BiO₉V₃ (C222₁, no. 20); HSE06; electronic dielectric constant 4.14; refractive index 2.03; optical anisotropy Δn 0.090; R (below E_g) 0.116; electronic dipole polarizability 24.3 Å³ per formula unit
NpBr3 (P63/m); r2SCAN+rVV10 and HSE06; electronic dielectric constant 4.48; ionic permittivity 5.21; refractive index 2.12; optical anisotropy Δn 0.066; R (below E_g) 0.128; electronic dipole polarizability 15.3 Å³ per formula unit
MgHgSi2As4 (I-4); r2SCAN; electronic dielectric constant 11.5; ionic permittivity 3.36; refractive index 3.40; optical anisotropy Δn 0.070; R (below E_g) 0.297; electronic dipole polarizability 35.2 Å³ per formula unit
Al₂O₆VZn (C2/c, no. 15); r2SCAN+U and HSE06; electronic dielectric constant 3.61; ionic permittivity 14.5; refractive index 1.90; optical anisotropy Δn 0.124; R (below E_g) 0.096; electronic dipole polarizability 12.1 Å³ per formula unit
AgBa₃O₆Sb (R3̄c, no. 167); HSE06; electronic dielectric constant 3.81; refractive index 1.95; optical anisotropy Δn 0.066; R (below E_g) 0.104; electronic dipole polarizability 21.4 Å³ per formula unit
CaFeMg₁₄O₁₆ (Pmmm, no. 47); HSE06; electronic dielectric constant 3.14; refractive index 1.77; optical anisotropy Δn 0.016; R (below E_g) 0.077; electronic dipole polarizability 30.8 Å³ per formula unit
Ba₂P₂Zn (Cmc2₁, no. 36); HSE06; electronic dielectric constant 8.06; refractive index 2.84; optical anisotropy Δn 0.177; R (below E_g) 0.229; electronic dipole polarizability 24.8 Å³ per formula unit
Au2SnS3 (Cmc21); HSE06; electronic dielectric constant 6.10; refractive index 2.47; optical anisotropy Δn 0.336; R (below E_g) 0.179; electronic dipole polarizability 22.5 Å³ per formula unit